DFT results

Formula  System  Method  Remark  Basal-plane high-frequency permittivity ε$_{∞}$,11, 3 ∥ c  ε$_{zz}$^∞ (z ∥ c)
wurtzite GaN with Sr on 8.33% of the cation sites and Sn on 8.33% of the cation sites  stress-free, one quasi-random Ga40Sr4Sn4N48 cell  r²SCAN  the same calculation in r2SCAN+rVV10 missed its lab check  5.84  6.00
wurtzite Zn$_{0.67}$Mg$_{0.33}$O containing 16.7 at.% calcium relative to total cations  unstressed, disorder represented by a single Zn$_{24}$Mg$_{16}$Ca$_{8}$O$_{48}$ quasirandom cell  r²SCAN+rVV10  this method missed its lab check  3.50  3.55
wurtzite GaN with Fe on 16.7% of the cation sites  stress-free, one quasi-random Ga40Fe8N48 cell  r²SCAN+rVV10  this method missed its lab check; an electronic state is unsure  6.08  6.30